First-principles data

- La2Rh4P3 (space group #189): r²SCAN mean surface energy of the equilibrium shape 1.08 J/m², share of the equilibrium shape on its main form of face 41 %, flatness of the equilibrium shape 1, elongation of the equilibrium shape 1.17, sphericity of the equilibrium shape 0.95, formation energy of a 5 nm particle -1.020 eV per atom
- Tl2CdSnTe4 (space group I-42m): HSE06+D3 magnetic moment 0.00 μB/atom
- Sc2SnTe4 (space group #12): r2SCAN+rVV10 magnetic moment 0.00 μB/atom
- Sr2CuAl7 (space group #99): r2SCAN+rVV10 shear modulus 45 GPa, Young's modulus 109 GPa
- CaMg4Pd2 (space group #136), (211) surface, slab: large: RPBE adsorption energy of CO by RPBE -0.792 eV
- MoS2 (space group P63/mmc), Os on Mo's site: the study of a defect in HSE06 (with r2SCAN+rVV10's lattice and size correction) defect's donor level by HSE06, below the conduction-band bottom 0.97 eV, defect's acceptor level by HSE06, above the valence-band top 1.41 eV, defect's deepest level by HSE06, from the nearer band edge 0.48 eV
- Cd2Ge2AsP3 (space group C2), gap: HSE06, wavelength: 589, thickness: 500: an independent-particle absorption spectrum (r2SCAN, shifted to HSE06's gap) theoretical height of the onset of absorption above the band gap 0.22 eV, refractive index at 589 nm 3.97, birefringence at 589 nm 0.070
- BaGdAgTe3 (space group #63): r2SCAN+rVV10 density 6.72 g/cm³, energy above competing phases -41 meV/atom, cohesive energy 4.35 eV/atom